With PBEsol+SOC, we obtain for a two-dimensional crystal of monoclinic Mn$_2$S$_6$Ta (space group C2/m) (layer count 1) a work function of 5.48 eV.